r²SCAN gives orthorhombic Al1 Au8 Mg2 in Immm a plasma frequency of 6.24 eV, a rms Fermi velocity of 9.67 ×10⁵ m/s, a resistivity times mean free path of 13.0 ×10⁻¹⁶ Ω m², a lowest plasma frequency of 5.39 eV, a highest plasma frequency of 6.99 eV and a resistivity times mean free path along best axis of 10.7 ×10⁻¹⁶ Ω m².

r²SCAN gives orthorhombic Cr1 Fe1 Ru2 in Amm2 a plasma frequency of 3.00 eV, a rms Fermi velocity of 2.16 ×10⁵ m/s, a resistivity times mean free path of 13.2 ×10⁻¹⁶ Ω m², a lowest plasma frequency of 2.14 eV, a highest plasma frequency of 3.96 eV and a resistivity times mean free path along best axis of 8.06 ×10⁻¹⁶ Ω m².

r²SCAN+rVV10 gives monoclinic In1 Te5 in Cm a plasma frequency of 4.88 eV, a rms Fermi velocity of 6.86 ×10⁵ m/s, a resistivity times mean free path of 14.8 ×10⁻¹⁶ Ω m², a lowest plasma frequency of 3.93 eV, a highest plasma frequency of 5.72 eV and a resistivity times mean free path along best axis of 11.2 ×10⁻¹⁶ Ω m².

r²SCAN predicts that tetragonal Fe1 Mn2 Ti3 in P4/mmm has a plasma frequency of 4.50 eV, a rms Fermi velocity of 3.89 ×10⁵ m/s, a resistivity times mean free path of 10.0 ×10⁻¹⁶ Ω m², a lowest plasma frequency of 4.07 eV, a highest plasma frequency of 4.71 eV and a resistivity times mean free path along best axis of 8.83 ×10⁻¹⁶ Ω m².

r²SCAN gives Hf2InAl in P4/mmm a plasma frequency of 4.86 eV, a rms Fermi velocity of 5.12 ×10⁵ m/s, a resistivity times mean free path of 11.6 ×10⁻¹⁶ Ω m², a lowest plasma frequency of 2.94 eV, a highest plasma frequency of 5.58 eV and a resistivity times mean free path along best axis of 8.71 ×10⁻¹⁶ Ω m².

r²SCAN gives orthorhombic Co2 Si7 Y3 in Amm2 a plasma frequency of 3.63 eV, a rms Fermi velocity of 4.23 ×10⁵ m/s, a resistivity times mean free path of 16.7 ×10⁻¹⁶ Ω m², a lowest plasma frequency of 2.06 eV, a highest plasma frequency of 4.35 eV and a resistivity times mean free path along best axis of 11.7 ×10⁻¹⁶ Ω m².

r²SCAN gives LaAlSi2 in P-3m1 a plasma frequency of 3.72 eV, a rms Fermi velocity of 6.38 ×10⁵ m/s, a resistivity times mean free path of 24.3 ×10⁻¹⁶ Ω m², a lowest plasma frequency of 1.49 eV, a highest plasma frequency of 4.43 eV and a resistivity times mean free path along best axis of 17.2 ×10⁻¹⁶ Ω m².

r²SCAN predicts that orthorhombic Cr1 Cu2 Pd3 in Cmmm has a plasma frequency of 2.91 eV, a rms Fermi velocity of 2.92 ×10⁵ m/s, a resistivity times mean free path of 20.1 ×10⁻¹⁶ Ω m², a lowest plasma frequency of 2.78 eV, a highest plasma frequency of 3.02 eV and a resistivity times mean free path along best axis of 19.4 ×10⁻¹⁶ Ω m².

r²SCAN predicts that Mg8Ir2Cu in C2/m has a plasma frequency of 4.68 eV, a rms Fermi velocity of 6.60 ×10⁵ m/s, a resistivity times mean free path of 15.6 ×10⁻¹⁶ Ω m², a lowest plasma frequency of 4.29 eV, a highest plasma frequency of 5.01 eV and a resistivity times mean free path along best axis of 13.5 ×10⁻¹⁶ Ω m².

r²SCAN predicts that monoclinic Co2 La2 Ni1 in C2/m has a plasma frequency of 1.65 eV, a rms Fermi velocity of 1.83 ×10⁵ m/s, a resistivity times mean free path of 36.8 ×10⁻¹⁶ Ω m², a lowest plasma frequency of 1.55 eV, a highest plasma frequency of 1.81 eV and a resistivity times mean free path along best axis of 30.6 ×10⁻¹⁶ Ω m².

r²SCAN gives monoclinic Ga3 Ru2 Sr2 in C2/m a plasma frequency of 3.11 eV, a rms Fermi velocity of 3.72 ×10⁵ m/s, a resistivity times mean free path of 21.3 ×10⁻¹⁶ Ω m², a lowest plasma frequency of 1.84 eV, a highest plasma frequency of 4.29 eV and a resistivity times mean free path along best axis of 13.5 ×10⁻¹⁶ Ω m².

r²SCAN gives tetragonal Ga2 Sr5 Zn1 in I4/mcm a plasma frequency of 1.62 eV, a rms Fermi velocity of 2.73 ×10⁵ m/s, a resistivity times mean free path of 54.4 ×10⁻¹⁶ Ω m², a lowest plasma frequency of 1.48 eV, a highest plasma frequency of 1.69 eV and a resistivity times mean free path along best axis of 51.3 ×10⁻¹⁶ Ω m².